DFT results

crystal, symmetry, case, functional, remark, result
melonite (nickel ditelluride), -, "(11-20) surface, t_film = 3.9 Å", DFT (PBE), -, mean distance to the nearest neighbour 2.477 Å; distance between the film's outermost nuclei 1.796 Å; shortest distance between two atoms 2.477 Å
(1 0 0) tetragonal SnSiO4 surface, P-421m, t_film = 9.1 Å, DFT (PBE), -, mean distance to the nearest neighbour 1.767 Å; distance between the film's outermost nuclei 8.826 Å; shortest distance between two atoms 1.643 Å
(1 1 1) cubic FeCo3 surface, Pm-3m, t_film = 4.0 Å, DFT (PBEsol), -, mean distance to the nearest neighbour 2.394 Å; distance between the film's outermost nuclei 1.965 Å; shortest distance between two atoms 2.388 Å
(11-20) trigonal Nb3ZrC2N2 surface, P3m1, t_film = 7.7 Å, DFT (PBEsol), -, mean distance to the nearest neighbour 2.113 Å; distance between the film's outermost nuclei 6.343 Å; shortest distance between two atoms 2.011 Å
CdSbS2Cl, Pnma, "(001) surface, 12.8 Å film", DFT (PBE), -, mean distance to the nearest neighbour 2.508 Å; distance between the film's outermost nuclei 11.11 Å; shortest distance between two atoms 2.370 Å
Al2GaAs3, -, "(100) film, film thickness ~8 Å, {110}-oriented with respect to the parent cubic axes, P in place of the outermost As", DFT (PBE), -, mean distance to the nearest neighbour 2.395 Å; height between the outermost atoms 6.264 Å; distance from a replaced site to the nearest atom of the rest of the film 2.367 Å
(1 1 0) orthorhombic TaTiSi4 surface, F222, t_film = 4.2 Å, DFT (PBE), -, mean distance to the nearest neighbour 2.519 Å; distance between the film's outermost nuclei 2.337 Å; shortest distance between two atoms 2.474 Å
(0001) α-hafnium surface, -, t_film = 7.6 Å, DFT (PBE), -, mean distance to the nearest neighbour 3.050 Å; distance between the film's outermost nuclei 4.852 Å; shortest distance between two atoms 3.050 Å
(1 1 0) L10 CuNi surface, P4/mmm, t_film = 10.6 Å, DFT (PBE), -, mean distance to the nearest neighbour 2.480 Å; distance between the film's outermost nuclei 8.884 Å; shortest distance between two atoms 2.442 Å
(0 1 0) orthorhombic Nb2AsP surface, Imm2, t_film = 5.1 Å, DFT (PBE), -, mean distance to the nearest neighbour 2.519 Å; distance between the film's outermost nuclei 3.417 Å; shortest distance between two atoms 2.460 Å
(11-20) trigonal In4Li5 surface, P-3m1, t_film = 4.7 Å, DFT (PBEsol), -, mean distance to the nearest neighbour 2.837 Å; distance between the film's outermost nuclei 3.174 Å; shortest distance between two atoms 2.806 Å
2H-WTe2, P63/mmc, "sheet, 4 layers", rev-vdW-DF2, -, mean distance to the nearest neighbour 2.736 Å
TiSi (titanium monosilicide), -, "(010) film, thickness ~8 Å, Hf replacing the outermost Ti atoms", DFT (PBEsol), -, mean distance to the nearest neighbour 2.624 Å; height between the outermost atoms 6.765 Å; distance from a replaced site to the nearest atom of the rest of the film 2.631 Å
cubic NiSi2 (nickel disilicide), Fm-3m, "(1 1 1) surface, t_film = 12.6 Å", DFT (PBE), -, mean distance to the nearest neighbour 2.336 Å; distance between the film's outermost nuclei 10.76 Å; shortest distance between two atoms 2.317 Å
(11-20) rhombohedral Cd3MgTe4 surface, R3m, t_film = 9.2 Å, DFT (PBEsol), -, mean distance to the nearest neighbour 2.758 Å; distance between the film's outermost nuclei 7.387 Å; shortest distance between two atoms 2.741 Å
(0001) hcp rhenium surface, P63/mmc, t_film = 11.1 Å, DFT (PBEsol), -, mean distance to the nearest neighbour 2.668 Å; distance between the film's outermost nuclei 8.747 Å; shortest distance between two atoms 2.647 Å
(1 1 1) body-centered cubic potassium surface, -, t_film = 7.6 Å, DFT (PBE), -, mean distance to the nearest neighbour 4.472 Å; distance between the film's outermost nuclei 5.963 Å; shortest distance between two atoms 4.458 Å
WMoSe4, Pmmn, "sheet, 2 layers", PBE+D3(BJ), -, mean distance to the nearest neighbour 2.530 Å; height between the outermost atoms 9.753 Å; mean spacing of the layers 6.392 Å
(0 1 0) orthorhombic Zn3Hg2S4Se surface, Imm2, t_film = 5.9 Å, DFT (PBEsol), -, mean distance to the nearest neighbour 2.356 Å; distance between the film's outermost nuclei 4.389 Å; shortest distance between two atoms 2.276 Å
(1 0 1) tetragonal Ni2KSe2 surface, I4/mmm, t_film = 11.1 Å, r2SCAN meta-GGA, -, mean distance to the nearest neighbour 2.493 Å; distance between the film's outermost nuclei 10.38 Å; shortest distance between two atoms 2.236 Å
(11-20) trigonal NiFeMn surface, P3m1, t_film = 6.1 Å, DFT (PBEsol), doubtful, mean distance to the nearest neighbour 2.287 Å; distance between the film's outermost nuclei 4.724 Å; shortest distance between two atoms 2.238 Å
monoclinic In4Se3S, Cm, "sheet, number of layers: 2", r2SCAN+D3(BJ), -, mean distance to the nearest neighbour 2.599 Å; height between the outermost atoms 13.78 Å; mean spacing of the layers 8.406 Å
cubic SnS2 (tin disulfide), Fd-3m, "(0 0 1) surface, t_film = 5.2 Å", r2SCAN meta-GGA, -, mean distance to the nearest neighbour 2.474 Å; distance between the film's outermost nuclei 2.963 Å; shortest distance between two atoms 2.458 Å
B20 AlPt, P213, "(001) surface, 7.3 Å film", DFT (PBEsol), -, mean distance to the nearest neighbour 2.525 Å; distance between the film's outermost nuclei 5.561 Å; shortest distance between two atoms 2.490 Å
GaAlNP, P3m1, "(11-20) surface, 5.2 Å film", DFT (PBEsol), -, mean distance to the nearest neighbour 2.029 Å; distance between the film's outermost nuclei 4.389 Å; shortest distance between two atoms 1.809 Å
tetragonal SiO2 (silica), I41/amd, "(1 0 0) surface, t_film = 3.5 Å", r2SCAN meta-GGA, -, mean distance to the nearest neighbour 1.679 Å; distance between the film's outermost nuclei 2.216 Å; shortest distance between two atoms 1.659 Å
(1 1 0) tetragonal Ru2NbTa surface, P4/mmm, t_film = 6.5 Å, DFT (PBE), -, mean distance to the nearest neighbour 2.665 Å; distance between the film's outermost nuclei 4.482 Å; shortest distance between two atoms 2.615 Å
PtIrSi2, Pmn21, "(100) surface, 7.1 Å film", DFT (PBEsol), -, mean distance to the nearest neighbour 2.341 Å; distance between the film's outermost nuclei 5.223 Å; shortest distance between two atoms 2.301 Å
rhombohedral FePd (iron palladium), R-3m, "(11-20) surface, t_film = 6.8 Å", DFT (PBE), -, mean distance to the nearest neighbour 2.574 Å; distance between the film's outermost nuclei 5.434 Å; shortest distance between two atoms 2.462 Å
(10-10) trigonal Hf2CN surface, P-3m1, t_film = 5.5 Å, DFT (PBEsol), -, mean distance to the nearest neighbour 2.186 Å; distance between the film's outermost nuclei 4.102 Å; shortest distance between two atoms 2.162 Å
cubic Cs2SiF6 (cesium hexafluorosilicate), Fm-3m, "(1 1 0) surface, t_film = 12.5 Å", DFT (PBEsol), -, mean distance to the nearest neighbour 2.017 Å; distance between the film's outermost nuclei 11.64 Å; shortest distance between two atoms 1.700 Å
(11-20) WC-type niobium nitride surface, -, t_film = 7.3 Å, r2SCAN meta-GGA, -, mean distance to the nearest neighbour 2.144 Å; distance between the film's outermost nuclei 5.721 Å; shortest distance between two atoms 2.053 Å